Simulation summary

Within r2SCAN+SOC, the (100) surface plane of Y3Sn7 (Cmmm, No. 65) (8.7 Å film) is found to have a DOS near EF (about ±0.2 eV) of 0.335 states/eV per atom.

The (100) surface plane of BaScAu (P4/nmm, No. 129) (12.0 Å film) was studied in AM05, where its DOS near EF (about ±0.2 eV) equals 1.393 states/eV per atom.

The (11-20) surface plane of Rh2NiAl4 (R-3m, No. 166) (10.3 Å film) was studied in PBEsol, where its DOS near EF (about ±0.2 eV) equals 0.445 states/eV per atom.

The (100) surface of Co3Pt (I4/mmm) (5.4 Å film) was studied in r2SCAN, where its DOS near EF (about ±0.2 eV) equals 0.710 states/eV per atom, its electron spin polarization in an energy window around EF equals -60.92 % and its maximum site-projected spin moment equals 2.118 Bohr magnetons.

Within r2SCAN+rVV10, the (110) surface plane of Ni3In4 (C2/m, No. 12) (11.6 Å film) is found to have a DOS near EF (about ±0.2 eV) of 0.580 states/eV per atom.

Within optPBE-vdW, the (10-10) surface plane of AuCrTe2 (R-3m, No. 166) (6.8 Å film) is found to have a DOS near EF (about ±0.2 eV) of 0.423 states/eV per atom, an electron spin polarization in an energy window around EF of 52.85 % and a maximum site-projected spin moment of 3.512 Bohr magnetons.

Within HSEsol, the (100) surface plane of ZrMo4 (I4/m, No. 87) (7.2 Å film) is found to have a DOS near EF (about ±0.2 eV) of 0.638 states/eV per atom.

Within PBEsol, a slab cut parallel to the (110) plane of MgPdAuZn (about 13 Å thick) is found to have a DOS near EF (about ±0.2 eV) of 0.397 states/eV per atom.

Ge2Si7C (R3m, No. 160) was studied in PBEsol, where its DOS near EF (about ±0.2 eV) equals 0.096 states/eV per atom.

Within r2SCAN, the (110) surface of TiPdNiAl (F-43m) (12.8 Å film) is found to have a DOS near EF (about ±0.2 eV) of 0.698 states/eV per atom.

Within PBEsol, the (111) surface plane of Hf6Zr2N (Fm-3m, No. 225) (15.4 Å film) is found to have a DOS near EF (about ±0.2 eV) of 1.159 states/eV per atom.

Within HSE12, the (100) surface plane of Hf2NiZnN (P4/nmm, No. 129) (11.9 Å film) is found to have a DOS near EF (about ±0.2 eV) of 0.320 states/eV per atom.

The (11-20) surface plane of TaNbN (P-3m1, No. 164) (9.3 Å film) was studied in r2SCAN, where its DOS near EF (about ±0.2 eV) equals 0.531 states/eV per atom.

Within PBEsol, the (10-10) surface of La6GaSb2 (P-62m) (7.4 Å film) is found to have a DOS near EF (about ±0.2 eV) of 1.648 states/eV per atom.

Within rMS-RPBEl, a slab cut parallel to the (101) plane of ScTa2Ga4 (about 13 Å thick (on the ordered crystal's own axes), with In for the outermost Ga) is found to have a DOS near EF (about ±0.2 eV) of 0.656 states/eV per atom.

Within r2SCAN, the (001) surface of NpS (Fm-3m) (8.1 Å film) is found to have a DOS near EF (about ±0.2 eV) of 0.763 states/eV per atom, an electron spin polarization in an energy window around EF of 53.01 % and a maximum site-projected spin moment of 3.957 Bohr magnetons.

Within PBEsol, the (110) surface plane of Fe3Pt2Ni (P4/mmm, No. 123) (5.6 Å film) is found to have a DOS near EF (about ±0.2 eV) of 1.040 states/eV per atom, an electron spin polarization in an energy window around EF of -53.06 % and a maximum site-projected spin moment of 3.216 Bohr magnetons.

Within vdW-DF-cx, the (100) surface plane of La5P4Sb (C2/m, No. 12) (6.2 Å film) is found to have a DOS near EF (about ±0.2 eV) of 0.564 states/eV per atom.

Within HSE06, the (110) surface plane of FeCo2 (C2/m, No. 12) (3.4 Å film) is found to have a DOS near EF (about ±0.2 eV) of 0.155 states/eV per atom, an electron spin polarization in an energy window around EF of 67.36 % and a maximum site-projected spin moment of 3.255 Bohr magnetons.

Au5In2Sb2 (P-3m1, No. 164) was studied in BEEF-vdW, where its DOS near EF (about ±0.2 eV) equals 0.424 states/eV per atom.

The (11-20) surface plane of BaZn2Al (R3m, No. 160) (6.5 Å film) was studied in rMS-RPBEl (remark: doubtful), where its DOS near EF (about ±0.2 eV) equals 0.700 states/eV per atom.

A slab cut parallel to the (110) plane of PtPdCu2 (about 8 Å thick, with Au for the outermost Cu) was studied in HSEsol (remark: doubtful), where its DOS near EF (about ±0.2 eV) equals 0.449 states/eV per atom.

The (11-20) surface plane of PtPd2Au (C2/m, No. 12) (6.9 Å film) was studied in vdW-DF2, where its DOS near EF (about ±0.2 eV) equals 1.481 states/eV per atom.

The (110) surface plane of SrCa4Mg (P4/mmm, No. 123) (8.5 Å film) was studied in r2SCAN, where its DOS near EF (about ±0.2 eV) equals 1.107 states/eV per atom.

IrPt2S6 (C2/m, No. 12) was studied in r2SCAN+D3(BJ), where its DOS near EF (about ±0.2 eV) equals 0.412 states/eV per atom.

Within r2SCAN, the (11-20) surface plane of La2RhSe (R-3m, No. 166) (8.2 Å film) (remark: doubtful: the average over energy may be far from the value at the Fermi level itself, and can even change the other way) is found to have a DOS near EF (about ±0.2 eV) of 0.686 states/eV per atom.

Within LDA, La2RhPtP2 (P-6m2, No. 187) is found to have a DOS near EF (about ±0.2 eV) of 0.363 states/eV per atom.

The (11-20) surface of YScSe2 (P-3m1) (9.5 Å film) was studied in r2SCAN, where its DOS near EF (about ±0.2 eV) equals 0.729 states/eV per atom.

Within PBEsol, Ti5Sb (Cmmm, No. 65) is found to have a DOS near EF (about ±0.2 eV) of 1.166 states/eV per atom.

The (100) surface plane of CoNi2Cu (I4/mmm, No. 139) (3.5 Å film) was studied in PBEsol, where its DOS near EF (about ±0.2 eV) equals 1.155 states/eV per atom, its electron spin polarization in an energy window around EF equals -67.12 % and its maximum site-projected spin moment equals 1.800 Bohr magnetons.

Within PBEsol, the (110) surface plane of Ta4Rh5In (P4/mmm, No. 123) (4.1 Å film) is found to have a DOS near EF (about ±0.2 eV) of 0.827 states/eV per atom.

Pd4Sn (Fdd2, No. 43) was studied in HSE06, where its DOS near EF (about ±0.2 eV) equals 0.354 states/eV per atom.